Calculated properties

hybrid DFT (HSE06) run on MgLa2Y in I-4m2, no. 119 finished: volume = 33 Å³/atom
DFT-PBEsol run on ScGa6AlN8 in P-42m finished: lowest optical phonon at the zone centre (negative if imaginary) = 136.1 cm⁻¹, mean electronic relative permittivity = 5.988, mean lattice thermal conductivity at 300 K = 70.52 W/(m K), lattice thermal conductivity across the c axis at 300 K = 73.14 W/(m K), lattice thermal conductivity along the c axis at 300 K = 65.29 W/(m K), mean lattice thermal conductivity at 300 K with a single isotope of each element = 74.85 W/(m K)
PET-OMAD-S (machine-learned potential) run on SnPb3Te4 in Pm-3m finished: formation energy = -0.4 eV/atom
DFT (r2SCAN) run on Ga3Al2N2As3 in I-4m2, no. 119, constrained to the Ga3Al2N2P3 lattice finished: density of states within about 0.2 eV of the Fermi level = 0.062 states/eV per atom
DFT-PBEsol run on LiSbS in P21/m, no. 11 finished: volume = 23 Å³/atom
PET-OMat-S (machine-learned potential) run on wurtzite-derived Zn2PN3, ε_[100] = -1%, uniaxial finished: volume = 11 Å³/atom
DFT (r2SCAN) run on cubic zinc telluride, (001) in-plane biaxial strain of -1% finished: mean lattice thermal conductivity at 300 K = 20.79 W/(m K), lattice thermal conductivity across the c axis at 300 K = 20.68 W/(m K), lattice thermal conductivity along the c axis at 300 K = 21.03 W/(m K), mean lattice thermal conductivity at 300 K with a single isotope of each element = 21.77 W/(m K) [measured: unstrained ZnTe (F-43m): thermal conductivity = 0.18 W/(cm K) (300 K, lattice part)]
DFT (r2SCAN) run on Au2AgNiIn2 in C2 finished: density of states within about 0.2 eV of the Fermi level = 0.403 states/eV per atom
DFT-PBEsol run on Pt2CdGa2 in P-3m1 (remark: without LO-TO splitting) finished: highest zone-center phonon = 221 cm-1
DFT-PBEsol run on LaYCuZn in P4mm, no. 99 finished: formation energy = -0.2 eV/atom
DFT-PBEsol run on ordered Mg0.75Hg0.25O in Pmm2, no. 25 finished: elastic Debye temperature = 279.5 K
DFT (LDA) run on Ca4ZnSe5 in R-3m (remark: doubtful) finished: electron effective mass = 0.51 m_e